| compound | space group | system | method | remark | result |
|---|---|---|---|---|---|
| wurtzite GaN | P63mc | Fe on Ga's site next to P on N's site, charge -1, spin 2, about Cs symmetry, nucleus: Ga with 4 N at 1.95 Å, 4.74 Å from the atom with the most spin | HSE06 | - | ⁶⁹Ga quadrupolar coupling constant C$_Q$ 1.18 MHz; η 0.12; Voronoi spin population of the atom 0.006 electrons; l = 0 projected spin population in the atom's PAW sphere 0.002 electrons; spin-up minus spin-down p occupation in the atom's PAW sphere 0.004 electrons |
| amorphous In-Ga-Zn-O (In:Ga:Zn = 3:1:1) | - | In atom (with a share of the trapped electrons; neighbours O at 2.07, 2.24, 2.25 and 2.36 Å; nearest metal Zn at 2.56 Å; 3.49 Å from the defect) at interstitial H (charge -1; as a hydroxyl; nearest metals Zn at 2.6 Å, In at 2.9 Å, In at 2.9 Å, Ga at 3.0 Å and In at 3.1 Å) | r²SCAN | a learned potential made the glass; it may ionize in a larger cell; metals trap two of the electrons, and in HSE06 such forms are almost never as stable as charge +1 | n$_s$(defect) − n$_s$(no defect) within the same atom's sphere 0.15 |
| the reaction CH3OH* → CH3* + OH* on Mo(110) precovered with 1.7 C6H6 per nm² | - | 1.75 nm² cell | harmonic transition-state theory on optB88-vdW//rev-vdW-DF2 | the same calculation in rev-vdW-DF2 missed its lab check on clean surfaces' barriers; the program warned about an electronic state | log10 of the forward rate coefficient in s⁻¹ at 200 °C 5.1; log10 of the forward rate coefficient in s⁻¹ at 300 °C 6.6; log10 of the forward rate coefficient in s⁻¹ at 400 °C 7.7; log10 of the reverse rate constant in s⁻¹ at 300 °C, per site at unit coverages -9.4 |
| neutral Zr–O bond hydrolysis in Zr(OH)$_3$–OZr(OH)$_3$ (ZrO$_2$ cluster model) in water | - | microsolvated by 4 additional waters, hydrolysis in pure water | LC-ωPBE-D3(BJ)/SMD//B3LYP-D4 | this method missed its lab check; the metal has fewer neighbors than in many solids, so may react far more easily than its film; the metal may hold too few waters; ωB97M-V's barriers on metals are below measured ones; forms with a further bridge, which can be much lower, were left out | Gibbs free energy barrier at 25 °C (largest rise from the reactants or any preceding minimum) 50.3 kJ mol⁻¹; log10 of the per-bond transition state theory rate in s⁻¹ at 25 °C in pure H2O 4.0 |
| reactant complex of the gas-phase ligand exchange Pt(CH3)3Cp + AlCl3 → Pt(CH3)2CpCl + Al(CH3)Cl2 | - | total electron spin 0 | PBE0-D3(BJ)//ωB97X-D3(BJ) | not checked against measurements | relative enthalpy at 298 K (vs. separated reactants) -96.3 kJ mol⁻¹ |
| the reaction AlH3Br* + ZrBr3* → ZrHBr3* + AlH2Br* on Al-terminated D023-ZrAl3(110) | - | - | harmonic transition-state theory on r2SCAN+rVV10//rev-vdW-DF2 | the same calculation in rev-vdW-DF2 missed its lab check on barriers | log10 of the forward rate constant in s⁻¹ at 200 °C, per site at unit coverages 12.5; log10 of the forward rate constant in s⁻¹ at 300 °C, per site at unit coverages 12.7; log10 of the forward rate constant in s⁻¹ at 400 °C, per site at unit coverages 12.8; log10 of the reverse rate constant in s⁻¹ at 300 °C, per site at unit coverages 5.3 |
| amorphous InGaZn$_4$O$_7$ capped with amorphous Al$_2$O$_3$ | - | Zn atom (bonded to 4 O at 1.92 to 2.02 Å; 4.3 Å from the defect's centre; 5.1 Å into the amorphous InGaZn4O7 from the interface) at N on O's site with added H (charge +3; spin moment 1 μB; 5.8 Å into the amorphous InGaZn4O7 from the interface) in a stack | HSE06 | one small model of the interface; includes a wider rearrangement of the stack; atoms move off their sites | zinc partial atomic charge (IAO scheme, ground state) 1.47 e |
| Nb at the [1-100](11-22) STGB in hcp Ru (tilt axis [1-100], boundary plane (11-22)) | - | 0.95 nm² per solute atom | r²SCAN | this method missed its lab check | solute segregation energy to the lowest-energy site from a substitutional site in bulk Ru (negative if bound) -0.35 eV |
| bimolecular gas-phase exchange WHF$_5$ + AlH$_3$ → WH$_2$F$_4$ + AlH$_2$F | - | - | PBE0-D3(BJ)//ωB97X-D3(BJ) | not checked against measurements | enthalpy of reaction at 298 K -97.3 kJ mol⁻¹ |
| ordered Hf$_{0.5}$Zr$_{0.5}$O$_2$ | Pc | Sc–F complex (Sc$_\text{Hf}$–F$_\text{O}$), polar o-phase, (001) planes stacked Hf/Zr/Hf/Zr, q = 0, O site with 2 × d(Hf–O) of 2.04–2.13 Å and 1 × d(Zr–O) of 2.17 Å | r²SCAN | such values missed their lab check | initial-state ΔBE(O 1s) vs. defect-free crystal (single atom at r = 2.2 Å from defect center) -0.14 eV; initial-state ΔBE(O 1s) vs. defect-free crystal (single atom at r = 2.3 Å from defect center) -0.15 eV; initial-state ΔBE(O 1s) vs. defect-free crystal (single atom at r = 2.4 Å from defect center) -0.16 eV; initial-state ΔBE(O 1s) vs. defect-free crystal (single atom at r = 2.6 Å from defect center) -0.18 eV; initial-state ΔBE(O 1s) vs. defect-free crystal (single atom at r = 2.8 Å from defect center) -0.21 eV; initial-state ΔBE(O 1s) vs. defect-free crystal (single atom at r = 2.9 Å from defect center) 0.02 eV |
| a-InGaO (In:Ga = 3:1) | - | O atom (bonded to 4 In; 2.83 Å from the defect) at an O vacancy holding one H (charge +1; as H on metal; the missing O was bonded to 4 In; nearest metals In at 1.9 Å, In at 2.3 Å, In at 2.6 Å, In at 2.8 Å and In at 3.3 Å) | r²SCAN | such values missed their lab check; a learned potential made the glass; the sign means little, as η is near 1 | ¹⁷O quadrupolar coupling constant C_Q 3.41 MHz; quadrupole asymmetry parameter η 0.96 |
| amorphous In-Ga-Zn-O (In:Ga:Zn = 1:1:4) | - | Zn atom (bonded to 5 O; 3.60 Å from the defect) at interstitial H (charge -1; as H on metal; nearest metals Zn at 1.6 Å, Ga at 2.2 Å, Ga at 2.6 Å, Ga at 3.0 Å and Zn at 3.1 Å) | r²SCAN | not checked against measurements; a learned potential made the glass; usually not the lowest form at this charge; includes a lasting rearrangement of the glass; without the cell's charged background, about 0.2 eV higher per unit of positive charge; with the core hole its sign may differ | initial-state Zn 1s core-level binding energy shift relative to the Zn average in the defect-free film 0.01 eV; Zn 1s BE shift (initial state only, same atom, defective minus pristine) 0.10 eV |
| the transition state of the gas-phase ligand exchange NbBr5 + SiH2Cl2 → NbHBr4 + SiHBrCl2 | - | singlet path | ωB97X-D3(BJ) | - | abs(ν$_{imag}$) 83 1/cm; length of the additional Nb-Si bond between the two reactants 3.28 Å; Mayer bond order of the additional Nb–Si bond between the two reactants 0.20; total Hirshfeld charge of the reactant 1 fragment 0.11 e |
| AlH(CH$_3$) adsorbed on the Ir-precovered (15.6 nm⁻²), Al/Ir-terminated (110) surface of IrAl | - | supercell area of 1.02 nm² | rev-vdW-DF2 | a bond is so stretched that an adsorbate may be little more than its pieces; an adsorbed state may be short-lived | net Bader charge of the adsorbate 1.28 e; adsorption-induced work function shift Δφ -0.33 eV; wavenumber of the stiffest harmonic adsorbate mode 3027 1/cm |
| monoclinic HfO$_2$ | - | Cu–C complex (Cu$_\text{i}$–C$_\text{O}$), charge 0, spin 1/2, on the O site with 4 Hf at a mean 2.20 Å, about C1 symmetry, nucleus: Hf with 6 O at 2.04 to 2.25 Å and 1 C at 2.33 Å, 2.33 Å from the atom with the most spin | r2SCAN on HSE06 geometries | - | Voronoi spin population of the atom 0.075 electrons |
| saddle point for F diffusing into stepped Rh(211) | - | F coverage 1.4 atoms/nm², between the most stable subsurface sites at depths of up to 2.15 Å and 2.15–4.3 Å | rev-vdW-DF2 | the saddle leads to a state with a displaced host atom | Δr$_{max}$ (host atoms) 0.89 Å; E$_{strain}$(host) 3.25 eV |